Computed values

HSE06 hybrid DFT gives Y2ZnIn3 (Cm) (on the lattice of Ca2ZnIn3) a density of states within about 0.2 eV of the Fermi level of 0.451 states/eV per atom. PET-OMat-S (machine-learned potential) predicts that Cu4GeS3Se5SiZn2 (P1) has a volume of 21 Å³/atom. HSE06 hybrid DFT gives Cs2F3K (I4/mmm) a volume of 33 Å³/atom. SevenNet-0 (machine-learned potential) gives In2ZnSiTe4 (I-42m) a volume of 31 Å³/atom. LC-ωPBE predicts that Rb2VF4 (I4/mmm) (+0.5% biaxial strain in the (001) plane) has a theoretical band gap of 8.9 eV. r2SCAN meta-GGA predicts that NbO4Y (I4_1/amd) (applied [100]–[001] shear of +4.5%) has a static permittivity of 13. PET-MAD-S 1.6+D3(BJ) (machine-learned potential) gives P2Se (P21/m) a volume of 21 Å³/atom. r2SCAN meta-GGA predicts that Hg3MgS4 (P-43m) has a lowest optical phonon at the zone centre (negative if imaginary) of 19.52 cm⁻¹. HSE06 hybrid DFT predicts that Sr2LaRuO6 (P-1) (remark: not the ground state) has a net moment of 0.3 μB/atom. DFT (PBEsol) predicts that Ga2P2Sr (P6_3/mmc) has a bulk modulus of 66 GPa. HSE06+BSE predicts that Ca2Cl5Rb (Immm) (applied [010]–[100] shear of +2.4%) has a binding energy of the lowest direct exciton of 0.776 eV, an energy of the lowest bright exciton of 5.370 eV and a refractive index at 589 nm with excitons of 1.808. r2SCAN meta-GGA gives NOSc2 (R-3m) a theoretical band gap of 0.0 eV. r2SCAN meta-GGA gives In2GaP3 (I-4m2) (-0.75% biaxial strain in the (001) plane) an energy relative to the unstrained cell of 0.937 meV/atom and a mean in-plane stress, positive in tension of -0.823 GPa. DFT (PBEsol) predicts that Cd2MgS3 (P3m1) (remark: without LO-TO splitting) has a top optical phonon of 355 cm-1. HISS predicts that HgMg2SeTe3Zn (Cm) has a hole mass (harmonic mean over directions) of 0.307 m_e and an energy of mixing from Mg3ZnSeTe3 and Hg3ZnSeTe3 in the Cm structure of 18.86 meV/atom. r2SCAN meta-GGA gives ZnSc2InN (P4/mmm) a volume of 17 Å³/atom.